First-principles data

With r²SCAN, we obtain for SrGd<sub>2</sub>F<sub>8</sub> (C2/m, No. 12) a maximum sphere-projected spin moment of 6.87 Bohr magnetons.
With r²SCAN, we obtain for Eu<sub>2</sub>O<sub>2</sub>(CO<sub>3</sub>) (Cmcm, No. 63) a mean Bader basin volume V<sub>Bader</sub> of Eu of 15.1 Å³, a mean Bader basin volume V<sub>Bader</sub> of C of 3.4 Å³ and a mean Bader basin volume V<sub>Bader</sub> of O of 13.9 Å³.
With r²SCAN+U, we obtain for Ca<sub>4</sub>MgNi<sub>3</sub>Si<sub>8</sub>O<sub>24</sub> (C2, No. 5) a magnetization M of 0.0 μB/atom.
Calculations on Cu<sub>4</sub>AgAl<sub>3</sub> (Pmma, No. 51) with r²SCAN yield a CIELAB lightness of 82, a CIELAB a* of -2, a CIE 1976 b* coordinate of -2 and a colour coordinate C* (CIELAB) of 3.
Calculations on LaCu<sub>2</sub>P<sub>2</sub> (I4/mmm, No. 139) with r²SCAN yield a G of 43.8 GPa, a Young's modulus E of 115 GPa, a Poisson ratio of 0.31, a calculated density of 6.38 g cm⁻³, a hydrostatic bulk modulus of 102 GPa and a universal anisotropy index (5G_V/G<sub>R</sub> + K<sub>V</sub>/K<sub>R</sub> − 6) of 0.75.
With r²SCAN, we obtain for MoPd<sub>4</sub>Pt<sub>5</sub> (P4/mmm, No. 123) an optical reflectivity R at 450 nm of 68 %, an optical reflectivity R at 550 nm of 73 %, an optical reflectivity R at 633 nm of 75 % and an optical reflectivity R at 650 nm of 76 %.
Calculations on FeOF (I41/a) with r²SCAN+U yield a number of electrons in occupied 3d states per Fe atom of 5.6, a normalized first moment of the occupied Fe 3d projected density of states about the VBM of -5.37 eV, a number of electrons in occupied 2p states per O atom of 5.1, a normalized first moment of the occupied O 2p projected density of states about the VBM of -2.35 eV, a number of electrons in occupied 2p states per F atom of 5.7 and a normalized first moment of the occupied F 2p projected density of states about the VBM of -4.17 eV.
Calculations on Zr2As2TeS (Imm2) with r²SCAN yield a cell volume per atom of 21 Å^3/atom.
With r²SCAN, we obtain for Fe<sub>5</sub>B<sub>3</sub> (I4/mcm, No. 140) a magnetisation μ<sub>0M</sub> of 1.88 T and a P(E<sub>F</sub>) of -21 %.
Calculations on Ca<sub>3</sub>Mg<sub>2</sub>Ag (Cmmm, No. 65) with r²SCAN yield a spectral extent of optical hyperbolicity of 0.00 eV and an interband ε<sub>2</sub> averaged over 800–2500 nm of 9.6.
With r²SCAN, we obtain for LaYCo<sub>2</sub>Ga<sub>2</sub> (P-3m1, No. 164) a formation energy of -0.3 eV atom⁻¹.
Calculations on Cm<sub>2</sub>SeCl<sub>4</sub> (C2/c, No. 15) with r²SCAN+rVV10 yield a formation energy of -2.5 eV atom⁻¹.
With r²SCAN, we obtain for W<sub>10</sub>Si<sub>3</sub>B<sub>3</sub> (Fmm2, No. 42) a partial DOS of W 5d states at E<sub>F</sub> per eV and W atom of 0.71, a partial DOS of Si 3p states at E<sub>F</sub> per eV and Si atom of 0.089 and a partial DOS of B 2p states at E<sub>F</sub> per eV and B atom of 0.11.
With r²SCAN, we obtain for TiRh<sub>4</sub>Zn<sub>2</sub>Al (P4/mmm, No. 123) a bulk modulus B<sub>0</sub> of 210 GPa.
With r²SCAN, we obtain for Sr<sub>5</sub>Bi<sub>3</sub>O<sub>12</sub> (P-1, No. 2) (remark: metallic, and in good metals electrons carry most of the heat) a K/μ of 2.07, a speed of longitudinal sound waves of 5.22 km/s, a transverse acoustic velocity of 2.83 km/s, a mean sound speed of 3.16 km/s, a Debye characteristic temperature of 378 K and a κ<sub>L</sub>,min of 0.98 W/(m·K).
Calculations on Hf4BTe5 (C2/m) with r²SCAN+rVV10 yield a worst-axis resistivity scaling figure of merit ρ<sub>0</sub> × λ of 77.6 ×10⁻¹⁶ Ω m².